First-principles data

| compound | case | method | remark | non-dissociative adsorption energy (negative if bound) [eV] |
|---|---|---|---|---|
| a-Al2O3 with a surface OH coverage of 7.2 per nm² | phenylphosphonic acid adsorbed, lateral cell area: 1.11 nm² | HSE06-D3(BJ)//r2SCAN+rVV10 | not checked against measurements; includes a surface proton's move; one patch of a glass that a learned potential made; the slab has a lower form | -2.55 |